Simulation summary

* trigonal RbLiPbCl₆ (11-20) surface (#149), 9.9 Å thin film: HSEsol ionization potential (IP) 7.57 eV
* trigonal Rb₂NaIrCl₆ (11-20) surface (#164), 7.0 Å thin film: GGA-PBEsol ionization potential (IP) 5.26 eV
* triclinic La₃AuS₆ (110) surface (#2), 14.2 Å thin film: GGA-PBEsol (remark: doubtful: the cells may differ in a second way, such as a distortion that only some of them made, so their differences needn't come from the stated change) ionization potential (IP) 5.51 eV
* orthorhombic ordered Hf₀.₅Ti₀.₅Se₂ (110) surface (#74), 10.3 Å thin film: r²SCAN ionization potential (IP) 5.79 eV
* BaScAuSe3 (P21/m), (010) surface, 10.2 Å film: GGA-PBEsol ionization potential (IP) 4.91 eV
* α-Mg₂C₃ (001) surface, 3.7 Å thin film: LDA ionization potential (IP) 4.14 eV
* TiGeO4 (P21/c), (001) surface, 7.4 Å film: PBEsol+U ionization potential (IP) 6.62 eV
* SrO2, (100) film, about 10 Å thick, with S for the outermost O: HISS ionization potential (IP) 6.39 eV
* tetragonal AgZnAsO₄ (100) surface (#82), 12.4 Å thin film: HSE06 ionization potential (IP) 7.54 eV
* monoclinic ordered InP₀.₅Sb₀.₅ (010) surface (#8), 6.6 Å thin film: LDA ionization potential (IP) 5.01 eV
* rhombohedral RbNbCl₆ (11-20) surface (#166), 4.8 Å thin film: GGA-PBEsol ionization potential (IP) 7.46 eV
* trigonal Ga₆P₅As (10-10) surface (#157), 5.8 Å thin film: HSE06 ionization potential (IP) 6.04 eV
* double perovskite La₂ZnIrO₆ (010) surface, 11.5 Å thin film: HSE06 ionization potential (IP) 5.32 eV
* monoclinic CsHSe (100) surface (#11), 9.5 Å thin film: mBEEF ionization potential (IP) 4.52 eV
* MgCdSTe (R3m), (11-20) surface, 10.8 Å film: GGA-PBEsol ionization potential (IP) 5.37 eV
* triclinic NbSe₂IBr (#2), sheet, 1 layer thick: r2SCAN-L ionization potential (IP) 5.30 eV
* orthorhombic ZrSnTe₄ (110) surface (#74), 11.2 Å thin film: GGA-PBEsol ionization potential (IP) 5.19 eV
* monoclinic ZrMoSe₄ (#8), sheet, 1 layer thick: r2SCAN+D3(BJ) ionization potential (IP) 6.01 eV
* tetragonal ScTe₄ (100) surface (#124), 12.6 Å thin film: HSE06 ionization potential (IP) 5.49 eV
* Li2CaAg2P2 (R-3m), (10-11) surface, 3.6 Å film: r²SCAN ionization potential (IP) 3.04 eV
* cubic PdTl₂F₆ (110) surface (#225), 9.0 Å thin film: r²SCAN ionization potential (IP) 7.70 eV
* trigonal MgPbSnSe₃ (11-20) surface (#156), 4.1 Å thin film: HSE06 ionization potential (IP) 5.49 eV
* delafossite CuAlO2 (R-3m), (11-20) surface, 10.0 Å film: r²SCAN ionization potential (IP) 4.64 eV
* trigonal SrGeTeO₆ (11-20) surface (#149), 5.1 Å thin film: LDA ionization potential (IP) 6.20 eV